DFT results

Formula & Symmetry & Theory & Result \\
\hline
CaMnF4 & P4/nbm & r²SCAN+U & abs(C_Q) for Mn 16.1 MHz; highest ν_NQR(Mn) 4.83 MHz; F-site V_zz 2.76 ×10²¹ V/m²; quadrupole asymmetry parameter for fluorine 0.04 \\
CrGePO & P4/nmm, No. 129 & r²SCAN & abs(C_Q) for Ge 13.5 MHz; highest ν_NQR(Ge) 2.24 MHz; P-site V_zz -4.63 ×10²¹ V/m²; quadrupole asymmetry parameter for phosphorus 0.08; O-site V_zz -5.68 ×10²¹ V/m²; quadrupole asymmetry parameter for oxygen 0.04 \\